HSE06 on r2SCAN geometries run on low-density amorphous InGaZnO4 (4.75 g/cm³), O atom (bonded to 3 In and 1 Zn; 3.91 Å from the defect) at interstitial H (charge -1; as H on metal; nearest metals Ga at 1.6 Å, In at 2.6 Å, Zn at 2.7 Å, In at 3.4 Å and Ga at 3.6 Å) (remark: such values missed their lab check; a learned potential made the glass; usually not the lowest form at this charge) finished: quadrupole coupling C_Q of ¹⁷O = 1.48 MHz
r²SCAN run on amorphous GaZnO_x (Ga/Zn = 5/1), O atom (neighbours Ga at 1.82 Å (which has 4 O), Ga at 1.91 Å (4 O), Ga at 2.06 Å (6 O); 2.67 Å from the defect) at an O vacancy (charge 0; the missing O was bonded to 3 Ga; nearest metals Ga at 1.6 Å, Ga at 1.6 Å, Ga at 2.3 Å, Ga at 3.3 Å and Ga at 3.7 Å) (remark: such values missed their lab check; a learned potential made the glass) finished: quadrupole coupling C_Q of ¹⁷O = 5.43 MHz, field-gradient asymmetry η = 0.37
r2SCAN with semicore states run on amorphous GaZnO_x (Ga/Zn = 1/1), O atom (bonded to 1 Ga and 3 Zn at 1.87 to 2.11 Å), undefected host, quenched structure no. 2 (remark: such values missed their lab check; a learned potential made the glass; the sign means little, as η is near 1) finished: quadrupole coupling C_Q of ¹⁷O = 3.86 MHz
HSE06 on r2SCAN geometries run on amorphous InGaO_x (In/Ga = 2/1), O atom (bonded to 3 In and 1 Ga at 2.00 to 2.44 Å), undefected host, quenched structure no. 2 (remark: such values missed their lab check; a learned potential made the glass) finished: quadrupole coupling C_Q of ¹⁷O = 3.32 MHz